Calculated properties

r²SCAN+U predicts that Ac2ZnFeO6 (C2/m) has a cell volume per atom of 13 Å^3/atom.

DFT-HSE06 predicts that Na2HgI4 (Fd-3m) has a calculated energy gap of 2.2 eV.